Simulation summary

Q: What does PBEsol give for the band of the rock of CH3 bonded to Si (mixed with the antisymmetric Si-C stretch of CH3 bonded to Si; the 3rd highest in wavenumber of 3 such; one mode per cell) at the reacting site before the step O-H* + O-SiMe2(NMe2)* → (O)2SiMe2* + HNMe2 (earlier: SiMe2(NMe2)2 binds at O-H and loses NMe2 as HNMe2) on amorphous InGaZnO4 with 6.9 OH per nm² (1.2 nm² cell) (remark: such values missed their lab check in r2SCAN+rVV10; one small patch, and a learned potential made the glass)?
A: The harmonic vibrational frequency is 666 1/cm.

Task: estimate the r2SCAN+rVV10 result for the band of the umbrella of CH3 bonded to C (2 modes per cell) at the reacting site after the step O-SiMe3* + AlMe2(OiPr) → O-AlMe(OiPr)* + SiMe4 (earlier: SiMe3(NMe2) binds at O-H and loses NMe2 as HNMe2) on α-cristobalite SiO2(101) with a single-silanol density of 4.9 nm⁻² (1.6 nm² per periodic cell) (remark: such values missed their lab check in r2SCAN+rVV10; the product may have lower forms).
Answer: harmonic freq. (intensity-weighted avg.) 1391 1/cm